transition state of the gas-phase ligand metathesis of Ta(CH₃)₃Cl₂ with Si₂H₆ yielding TaH(CH₃)₂Cl₂ and CH₃SiH₂SiH₃, singlet path; ωB97X-D3(BJ); breaking Ta–C bond length: 2.36 angstrom; bond order (Mayer) of the Ta–C bond undergoing cleavage: 0.61; breaking Si–H bond length: 1.66 angstrom; bond order (Mayer) of the Si–H bond undergoing cleavage: 0.36; interatomic distance R(Ta-H) of the incipient bond: 1.81 angstrom; Mayer bond order between the bond-forming Ta and H atoms: 0.51